[DFT (PBE)] tetragonal FeRu3PtNi3 (space group #115): DOS near EF (about ±0.2 eV) = 1.168 states/eV per atom, spin polarization near the Fermi level = -6.27 %, maximum local spin moment = 2.418 Bohr magnetons
[rev-vdW-DF2] VPtSe2Te2 (space group P2/m), on the lattice of WPtSe2Te2: DOS near EF (about ±0.2 eV) = 0.534 states/eV per atom, spin polarization near the Fermi level = 40.01 %, maximum local spin moment = 1.499 Bohr magnetons
[PW91] trigonal TiSiC2 (space group #156) (remark: doubtful): CBM effective mass = 0.82 m_0
[PBE+U] orthorhombic ScIn2Fe3O9 (space group #36): enthalpy of formation = -2.15 eV atom⁻¹
[mBJ] Sr2TiSnO6 (space group I4/m): theoretical Eg (direct) = 3.909 eV
[DFT (PBEsol)] monoclinic ScGaAl2N4 (space group #8): shortest Sc nearest-neighbour distance = 2.014 Å, longest Sc bond length in the first coordination shell = 2.086 Å
[MS2] CSi3 (space group P-4m2), at 9 GPa: DOS at the Fermi level = 0.101 states/eV per atom
[DFT (PBEsol)] tetragonal In3GaS4 (space group #97), pressure: 0.5 GPa: theoretical Eg (direct) = 0.155 eV
[PW91] tetragonal LuYSc2O6 (space group #123): CBM effective mass = 0.54 m_0
[SevenNet-0 (machine-learned potential)] TeSnO4 (space group Cmmm): cell volume per atom = 13.6 Å3/atom
[DFT-LDA] In3P2As (space group P3m1), +0.75% biaxial strain in the (0001) plane: energy relative to the unstrained structure = 1.231 meV/atom, average in-plane stress (tensile positive) = 1.014 GPa
[DFT (PBEsol)] SiCO4 (space group P2), +1.5% biaxial strain in the (001) plane: lowest zone-centre optic mode frequency (negative when imaginary) = 92.36 cm^-1